DFT results

Compound  Space group  Case  Method  Remark  Result
elpasolite Rb2NaTiF6  -  O replacing F (O_F), 1 in every 24 substituted  r²SCAN+D3(BJ)  doubtful: the cells may differ in a second way, such as a distortion that only some of them made, so their differences needn't come from the stated change  density of states within about 0.4 eV of the Fermi energy 0.133 states/eV per atom
Mg6ZrSc7  Amm2  -  PET-MAD-S 1.6 (machine-learned potential)  -  polycrystalline shear modulus in the Voigt-Reuss-Hill approximation 27.05 GPa; VRH Young's modulus 68.14 GPa; max. Γ phonon freq. (computed cell) 247.6 cm⁻¹; Poisson's ratio (Voigt–Reuss–Hill average) 0.260; longitudinal sound velocity v_l (polycrystalline) 5.507 km/s; isotropic aggregate V_S 3.139 km/s